Relaxed structures from a DFT study of interstitial Na at the Te core of the 30° Shockley partial in ZnTe (F-43m)

They can include metastable forms and reference structures, such as a clean host or a free molecule. Learned potentials proposed many of the starting structures, and made any amorphous part.

The defect in the dipole's cell (NaTe288Zn288, charge +2, net moment 1 μB), relaxed in r2SCAN:
577
Lattice="23.1802 -21.2111 1.0321 21.8721 21.2111 -1.1864 0 0 17.2967" pbc="T T T"
Zn 14.384 10.989 -0.459
Zn 29.386 11.06 -0.524
Te 29.386 13.686 -0.483
Te 16.926 6.584 -0.397
Te 24.451 6.621 -0.35
Zn 19.426 7.475 -0.353
Zn 26.927 7.525 -0.411
Te 19.41 10.125 -0.385
Te 26.904 10.159 -0.43
Zn 21.908 11.017 -0.378
Te 14.415 13.655 -0.449
Te 21.922 13.665 -0.354
Zn 16.929 14.53 -0.37
Zn 24.418 14.564 -0.384
Zn 24.521 3.983 -0.266
Te 24.463 17.209 -0.309
Zn 19.506 18.088 -0.267
Te 27.242 -0.45 -0.052
Zn 22.272 0.445 -0.054
Zn 29.674 0.506 -0.07
Te 12.42 -0.641 0.041
Te 19.812 -0.459 -0.016
Zn 14.81 0.389 -0.007
Te 24.942 -3.972 0.125
Zn 19.932 -3.105 0.13
Te 17.461 -4.006 0.217
Zn 27.435 -3.101 0.151
Te 32.583 -3.914 0.276
Te 15.034 -7.567 0.409
Zn 32.563 -6.607 0.368
Zn 12.483 -3.232 0.394
Zn 10.008 -6.657 0.597
Zn 35.124 -3.143 0.647
Te 9.988 -4.038 0.656
Te 40.168 -4.023 0.74
Zn 5.087 -3.094 0.817
Te 35.364 -0.454 0.944
Te 42.824 -0.465 0.897
Te 5.194 -0.442 0.934
Zn 40.362 0.447 0.954
Zn 2.737 0.464 1.016
Te 40.549 3.09 1.177
Zn 5.496 3.993 1.252
Zn 35.69 4.093 1.331
Te 35.675 6.702 1.408
Zn 8.088 7.485 1.442
Zn 33.172 0.73 1.538
Te 10.677 3.011 1.496
Te 33.18 3.288 1.597
Zn 30.653 7.582 1.611
Te 30.649 10.202 1.624
Zn 13.177 3.916 1.697
Te 13.15 6.578 1.654
Te 28.191 6.651 1.747
Zn 15.655 7.463 1.75
Te 15.65 10.12 1.714
Zn 25.653 11.04 1.739
Zn 28.149 14.577 1.693
Zn 28.228 4.021 1.822
Te 20.699 6.608 1.818
Zn 23.188 7.5 1.809
Te 23.164 10.143 1.782
Zn 18.155 11.003 1.773
Te 18.177 13.657 1.793
Te 25.659 13.681 1.768
Zn 20.681 14.548 1.813
Te 18.285 3.072 1.871
Te 25.783 3.09 1.906
Zn 20.773 3.963 1.9
Te 20.733 17.198 1.886
Zn 23.237 18.107 1.864
Zn 11.051 0.396 1.984
Te 23.521 -0.451 2.124
Te 30.97 -0.438 2.12
Zn 18.52 0.436 2.108
Zn 25.982 0.454 2.095
Te 16.061 -0.474 2.181
Te 26.149 -18.1 2.269
Zn 21.179 -17.211 2.304
Te 21.189 -3.981 2.301
Te 28.734 -3.963 2.338
Zn 23.672 -3.097 2.276
Te 21.245 -14.567 2.388
Te 28.743 -14.566 2.381
Zn 23.747 -13.675 2.362
Te 23.771 -11.026 2.394
Zn 18.788 -10.152 2.445
Zn 26.272 -10.147 2.404
Te 18.764 -7.513 2.438
Te 26.268 -7.492 2.379
Zn 21.251 -6.627 2.377
Zn 28.771 -6.628 2.424
Zn 16.185 -3.118 2.361
Zn 31.243 -3.115 2.386
Zn 16.31 -13.667 2.486
Te 31.295 -11.057 2.484
Te 16.298 -11.042 2.537
Te 13.736 -4.059 2.544
Zn 33.803 -10.186 2.597
Te 33.823 -7.507 2.552
Zn 13.765 -6.685 2.566
Zn 11.278 -10.154 2.685
Te 11.266 -7.53 2.735
Zn 36.344 -6.673 2.739
Te 36.397 -4.001 2.811
Zn 8.799 -3.115 2.864
Zn 38.934 -3.133 2.907
Te 6.304 -3.997 2.958
Te 8.825 -0.475 3.089
Te 39.098 -0.47 3.102
Zn 6.404 0.51 3.092
Zn 36.668 0.501 3.129
Zn 44.071 0.452 3.072
Te 1.484 -0.447 3.166
Te 6.756 3.128 3.42
Zn 39.355 4.007 3.356
Te 36.849 3.122 3.465
Zn 9.325 3.962 3.558
Te 9.34 6.617 3.627
Zn 34.426 7.574 3.591
Te 11.879 10.131 3.748
Zn 31.886 4.129 3.778
Te 31.922 6.733 3.758
Zn 11.863 7.458 3.788
Zn 29.389 11.067 3.799
Te 29.39 13.696 3.839
Te 14.509 3.059 3.913
Te 16.934 6.601 3.93
Zn 26.927 7.528 3.913
Te 19.413 10.132 3.94
Te 26.908 10.163 3.894
Zn 14.389 10.998 3.866
Zn 21.911 11.022 3.947
Te 14.418 13.662 3.877
Zn 24.42 14.568 3.939
Te 29.489 3.125 3.991
Zn 17.005 3.954 4.011
Te 24.452 6.622 3.974
Zn 19.433 7.484 3.972
Te 21.924 13.669 3.97
Zn 16.932 14.534 3.956
Te 24.462 17.214 4.013
Te 22.047 3.081 4.079
Zn 24.518 3.982 4.057
Zn 19.508 18.09 4.06
Te 12.371 -0.505 4.271
Te 19.778 -0.455 4.285
Te 27.245 -0.449 4.279
Zn 14.799 0.445 4.317
Zn 22.245 0.443 4.261
Zn 29.676 0.507 4.258
Zn 24.905 -17.205 4.432
Zn 19.918 -3.099 4.449
Te 22.397 -18.111 4.455
Te 24.987 -14.557 4.518
Zn 27.496 -13.676 4.54
Te 22.506 -7.501 4.542
Zn 25.001 -6.625 4.535
Te 17.443 -3.992 4.526
Te 24.944 -3.973 4.454
Zn 27.437 -3.1 4.477
Te 17.522 -14.569 4.634
Zn 20.02 -13.676 4.562
Te 20.028 -11.033 4.601
Te 27.531 -11.02 4.57
Zn 30.042 -10.155 4.631
Zn 22.524 -10.149 4.56
Te 30.055 -7.485 4.6
Zn 17.501 -6.634 4.597
Te 32.584 -3.913 4.599
Zn 15.041 -10.165 4.705
Te 15.022 -7.537 4.716
Zn 32.564 -6.605 4.689
Zn 12.461 -3.118 4.68
Te 12.538 -11.016 4.828
Zn 10.018 -6.659 4.919
Te 10.006 -4.029 4.998
Zn 35.125 -3.142 4.971
Te 40.17 -4.019 5.066
Zn 5.083 -3.087 5.133
Te 42.829 -0.464 5.229
Te 5.174 -0.429 5.248
Te 35.366 -0.453 5.268
Zn 10.119 0.409 5.317
Zn 40.365 0.445 5.282
Zn 2.715 0.469 5.341
Te 40.551 3.088 5.502
Zn 5.477 4.007 5.569
Te 10.568 3.031 5.732
Zn 35.692 4.097 5.654
Te 35.677 6.706 5.731
Zn 8.075 7.512 5.769
Zn 33.175 0.733 5.861
Te 33.182 3.29 5.92
Zn 30.652 7.585 5.935
Te 30.649 10.205 5.947
Zn 13.129 3.863 6
Te 13.123 6.543 5.976
Te 15.642 10.108 6.039
Zn 28.146 14.575 6.016
Zn 28.226 4.021 6.146
Te 20.701 6.609 6.142
Te 28.19 6.652 6.071
Zn 15.633 7.445 6.071
Zn 23.19 7.501 6.134
Te 23.164 10.143 6.107
Zn 18.149 10.996 6.097
Zn 25.654 11.04 6.063
Te 18.176 13.653 6.118
Te 25.657 13.681 6.091
Zn 20.681 14.546 6.138
Te 18.289 3.072 6.199
Te 25.78 3.089 6.23
Zn 20.776 3.965 6.227
Te 20.738 17.197 6.213
Zn 23.242 18.108 6.193
Te 23.5 -0.451 6.443
Te 30.975 -0.438 6.445
Zn 18.515 0.434 6.426
Zn 25.966 0.452 6.417
Te 16.055 -0.471 6.483
Te 26.137 -18.095 6.589
Zn 21.18 -17.212 6.63
Te 21.177 -3.977 6.622
Zn 23.663 -3.096 6.599
Te 21.249 -14.569 6.713
Te 28.737 -14.554 6.707
Zn 23.75 -13.676 6.688
Te 23.775 -11.027 6.72
Zn 26.276 -10.149 6.73
Te 26.272 -7.494 6.704
Zn 21.244 -6.623 6.7
Zn 28.774 -6.628 6.748
Te 28.737 -3.963 6.663
Zn 16.166 -3.12 6.676
Zn 31.246 -3.116 6.711
Zn 16.308 -13.653 6.809
Te 31.291 -11.037 6.812
Zn 18.785 -10.142 6.768
Te 18.754 -7.502 6.76
Te 13.706 -4.02 6.841
Te 16.291 -11.024 6.857
Zn 33.801 -10.175 6.919
Te 33.823 -7.499 6.877
Zn 13.759 -6.647 6.872
Zn 11.278 -10.152 7.008
Te 11.27 -7.527 7.058
Zn 36.346 -6.669 7.065
Te 36.398 -3.999 7.136
Zn 8.787 -3.139 7.194
Zn 38.934 -3.132 7.232
Te 6.292 -3.997 7.279
Te 8.781 -0.482 7.371
Te 39.097 -0.47 7.428
Zn 6.358 0.485 7.434
Zn 44.082 0.451 7.405
Te 1.5 -0.447 7.508
Zn 36.668 0.502 7.453
Te 6.712 3.113 7.743
Zn 39.355 4.008 7.679
Te 36.849 3.123 7.789
Zn 9.252 3.96 7.816
Te 9.325 6.613 7.945
Zn 34.427 7.575 7.914
Zn 31.886 4.13 8.101
Te 31.923 6.734 8.08
Zn 11.848 7.463 8.095
Te 11.874 10.131 8.069
Zn 29.387 11.063 8.123
Te 14.483 3.03 8.227
Te 16.924 6.59 8.25
Zn 26.926 7.526 8.237
Te 26.905 10.161 8.218
Zn 14.388 10.995 8.189
Te 14.417 13.66 8.201
Te 29.385 13.692 8.162
Te 29.489 3.125 8.313
Zn 16.985 3.942 8.326
Te 24.45 6.62 8.299
Zn 19.428 7.477 8.294
Te 19.41 10.127 8.264
Zn 21.909 11.019 8.27
Te 21.925 13.667 8.295
Zn 16.931 14.532 8.28
Zn 24.422 14.566 8.266
Te 24.468 17.212 8.341
Te 22.046 3.078 8.405
Zn 24.519 3.98 8.383
Zn 19.508 18.089 8.384
Te 12.369 -0.6 8.528
Te 19.753 -0.455 8.617
Te 27.243 -0.452 8.596
Zn 14.765 0.392 8.611
Zn 22.228 0.439 8.588
Zn 29.674 0.507 8.578
Te 22.4 -18.111 8.782
Zn 24.907 -17.206 8.762
Te 24.987 -14.558 8.847
Te 24.943 -3.975 8.774
Zn 19.907 -3.099 8.773
Zn 27.436 -3.103 8.8
Zn 20.021 -13.676 8.885
Zn 27.494 -13.675 8.873
Te 20.029 -11.033 8.92
Te 27.531 -11.02 8.899
Zn 22.525 -10.15 8.883
Te 22.506 -7.502 8.862
Te 30.055 -7.481 8.929
Zn 17.491 -6.625 8.922
Zn 25.001 -6.627 8.858
Te 17.425 -3.981 8.85
Te 32.585 -3.912 8.925
Te 17.523 -14.568 8.952
Zn 15.035 -10.143 9.026
Zn 30.039 -10.148 8.964
Te 15.005 -7.509 9.035
Zn 32.565 -6.604 9.017
Zn 12.476 -3.136 9.054
Te 12.538 -11.014 9.15
Zn 10.011 -6.669 9.24
Te 10.01 -4.041 9.317
Zn 35.125 -3.141 9.296
Te 40.17 -4.021 9.39
Zn 5.092 -3.094 9.471
Zn 10.109 0.421 9.458
Te 35.364 -0.453 9.591
Te 42.828 -0.464 9.554
Te 5.206 -0.439 9.62
Zn 40.365 0.448 9.606
Zn 2.74 0.464 9.689
Te 40.552 3.09 9.826
Zn 5.478 4 9.918
Te 10.554 3.071 10.021
Zn 35.69 4.096 9.978
Te 35.675 6.705 10.054
Zn 8.073 7.505 10.102
Zn 33.172 0.731 10.184
Te 33.181 3.289 10.244
Zn 13.139 3.961 10.279
Te 13.122 6.592 10.301
Zn 30.652 7.583 10.258
Te 30.648 10.203 10.27
Zn 28.156 14.581 10.344
Te 28.191 6.65 10.394
Zn 15.652 7.451 10.398
Te 15.644 10.111 10.364
Te 23.163 10.142 10.431
Zn 18.151 10.997 10.422
Zn 25.653 11.042 10.388
Te 18.176 13.652 10.442
Te 25.664 13.684 10.417
Te 18.283 3.063 10.513
Zn 20.775 3.96 10.549
Zn 28.227 4.02 10.469
Te 20.695 6.604 10.466
Zn 23.186 7.499 10.458
Zn 20.681 14.545 10.462
Te 20.736 17.196 10.536
Zn 23.241 18.104 10.518
Te 25.782 3.088 10.554
Zn 25.972 0.451 10.735
Te 23.509 -0.454 10.756
Te 30.972 -0.439 10.767
Zn 18.486 0.428 10.766
Te 26.14 -18.099 10.92
Te 21.178 -3.98 10.938
Zn 23.663 -3.099 10.919
Te 16.004 -0.469 10.851
Zn 21.182 -17.211 10.957
Te 21.249 -14.568 11.038
Te 28.738 -14.562 11.038
Zn 23.751 -13.677 11.016
Te 23.774 -11.028 11.045
Te 26.27 -7.495 11.03
Zn 21.245 -6.626 11.019
Te 28.735 -3.965 10.988
Zn 16.17 -3.12 11.019
Zn 31.244 -3.116 11.036
Zn 16.308 -13.657 11.126
Te 31.291 -11.044 11.138
Zn 26.276 -10.15 11.059
Zn 18.785 -10.147 11.087
Te 18.755 -7.507 11.073
Zn 28.773 -6.631 11.079
Te 16.292 -11.03 11.167
Zn 33.801 -10.182 11.249
Te 33.823 -7.504 11.203
Zn 13.752 -6.654 11.217
Te 13.707 -4.019 11.21
Na 12.55 0.844 11.185
Zn 11.279 -10.158 11.332
Te 11.265 -7.534 11.38
Zn 36.345 -6.672 11.389
Te 36.397 -4 11.461
Zn 8.825 -3.125 11.517
Te 6.321 -3.99 11.609
Zn 38.934 -3.133 11.556
Te 8.968 -0.465 11.672
Zn 44.08 0.452 11.729
Te 1.495 -0.451 11.833
Te 39.095 -0.47 11.751
Zn 6.493 0.456 11.781
Zn 36.666 0.502 11.777
Zn 39.353 4.009 12.002
Te 6.744 3.099 12.07
Te 36.848 3.123 12.113
Zn 9.281 3.953 12.201
Zn 34.425 7.571 12.238
Te 9.333 6.607 12.272
Zn 31.885 4.127 12.425
Te 31.921 6.731 12.404
Te 11.876 10.126 12.4
Zn 29.386 11.058 12.448
Zn 11.85 7.456 12.459
Te 26.904 10.158 12.542
Zn 14.387 10.993 12.518
Te 14.416 13.658 12.526
Te 29.385 13.685 12.491
Te 14.477 3.019 12.56
Te 29.488 3.123 12.638
Zn 17.013 3.927 12.65
Te 16.917 6.575 12.58
Te 24.449 6.619 12.621
Zn 19.422 7.47 12.62
Zn 26.925 7.524 12.56
Te 19.406 10.12 12.588
Zn 21.906 11.015 12.595
Te 21.923 13.663 12.618
Zn 16.93 14.531 12.605
Zn 24.42 14.563 12.59
Te 22.048 3.078 12.727
Zn 24.519 3.98 12.705
Te 24.468 17.209 12.662
Zn 19.507 18.087 12.708
Te 19.785 -0.462 12.921
Te 27.242 -0.451 12.919
Zn 22.251 0.439 12.899
Zn 29.673 0.506 12.902
Te 22.403 -18.111 13.108
Zn 24.913 -17.209 13.096
Te 24.941 -3.973 13.096
Zn 19.919 -3.107 13.095
Zn 27.434 -3.101 13.123
Zn 14.869 0.375 13.112
Te 24.99 -14.561 13.174
Zn 20.018 -13.676 13.208
Zn 27.5 -13.683 13.207
Te 20.025 -11.033 13.243
Te 27.533 -11.026 13.227
Zn 22.521 -10.149 13.207
Te 22.503 -7.501 13.185
Zn 17.5 -6.644 13.242
Zn 24.998 -6.626 13.181
Te 17.444 -4.001 13.17
Te 32.583 -3.915 13.249
Te 17.52 -14.567 13.274
Zn 15.041 -10.175 13.343
Zn 30.045 -10.166 13.299
Te 30.056 -7.493 13.256
Zn 32.563 -6.609 13.342
Te 15.02 -7.549 13.35
Zn 12.497 -3.246 13.437
Te 12.536 -11.02 13.476
Zn 10.013 -6.684 13.567
Te 10.009 -4.062 13.648
Zn 35.123 -3.143 13.62
Te 40.169 -4.022 13.714
Zn 5.094 -3.097 13.794
Te 12.523 -0.662 13.813
Te 35.363 -0.454 13.915
Te 42.823 -0.465 13.875
Te 5.23 -0.448 13.919
Zn 40.361 0.448 13.929
Zn 10.094 0.383 13.954
Zn 2.765 0.461 13.995
Te 40.55 3.09 14.149
Zn 5.51 3.978 14.255
Zn 35.69 4.094 14.302
Te 10.565 3.014 14.351
Te 35.674 6.703 14.379
Zn 33.171 0.73 14.508
Zn 8.097 7.462 14.456
Te 33.18 3.288 14.568
Te 13.122 6.529 14.628
Zn 30.65 7.578 14.583
Te 30.645 10.196 14.596
Zn 13.121 3.848 14.67
Te 28.188 6.648 14.718
Zn 15.63 7.436 14.728
Te 15.64 10.099 14.687
Zn 18.146 10.991 14.747
Zn 25.651 11.036 14.712
Te 25.656 13.675 14.741
Zn 28.145 14.572 14.67
Te 18.292 3.065 14.848
Zn 28.226 4.019 14.794
Te 20.699 6.607 14.79
Zn 23.189 7.499 14.781
Te 23.162 10.141 14.755
Te 18.174 13.648 14.766
Zn 20.679 14.543 14.786
Zn 23.242 18.104 14.838
Te 25.781 3.088 14.878
Zn 20.779 3.965 14.873
Te 20.736 17.194 14.859
Te 23.509 -0.451 15.084
Te 30.971 -0.44 15.091
Zn 18.604 0.437 15.095
Zn 25.972 0.451 15.061
Te 26.159 -18.104 15.246
Zn 23.667 -3.096 15.244
Te 16.17 -0.506 15.213
Zn 21.18 -17.211 15.28
Zn 23.747 -13.676 15.338
Zn 21.245 -6.627 15.345
Te 21.183 -3.981 15.265
Te 28.734 -3.964 15.31
Zn 16.199 -3.163 15.348
Te 21.245 -14.568 15.36
Te 28.75 -14.578 15.367
Te 23.771 -11.027 15.367
Zn 18.784 -10.149 15.413
Zn 26.272 -10.148 15.38
Te 18.756 -7.51 15.402
Te 26.268 -7.493 15.352
Zn 28.772 -6.629 15.399
Zn 31.243 -3.117 15.359
Zn 16.308 -13.661 15.453
Te 31.297 -11.074 15.472
Te 16.292 -11.035 15.497
Te 33.821 -7.508 15.528
Zn 13.78 -6.752 15.549
Zn 33.799 -10.186 15.577
Te 13.768 -4.142 15.551
Zn 11.274 -10.165 15.66
Te 11.265 -7.544 15.713
Zn 36.343 -6.673 15.713
Te 36.395 -4.002 15.784
Zn 8.776 -3.072 15.802
Te 6.3 -4.008 15.933
Zn 38.932 -3.134 15.879
Zn 44.083 0.451 16.044
Te 1.499 -0.451 16.139
Te 8.949 -0.499 16.087
Te 39.093 -0.471 16.074
Zn 6.522 0.403 16.094
Zn 36.664 0.501 16.101
Zn 39.352 4.007 16.327
Te 6.758 3.062 16.409
Te 36.847 3.121 16.437
Zn 9.321 3.821 16.556
Te 9.356 6.522 16.62
Zn 34.425 7.569 16.564
Te 31.921 6.729 16.73
Te 11.875 10.114 16.719
Zn 31.885 4.126 16.751
Zn 11.856 7.439 16.767
Te 14.483 3.015 16.881
Te 29.487 3.124 16.962
Zn 16.977 3.932 16.977
Te 22.051 3.081 17.053
Te 22.402 -18.112 17.429
Zn 24.913 -17.21 17.41
Te 24.987 -14.56 17.493
Zn 20.017 -13.676 17.533
Zn 27.496 -13.68 17.519
Te 27.53 -11.023 17.545
Zn 22.521 -10.149 17.531
Te 22.504 -7.501 17.51
Zn 24.999 -6.625 17.505
Te 17.52 -14.569 17.601
Te 20.025 -11.034 17.569
Zn 30.042 -10.158 17.611
Te 30.054 -7.488 17.575
Zn 17.507 -6.648 17.577
Zn 15.046 -10.189 17.684
Te 12.537 -11.023 17.803
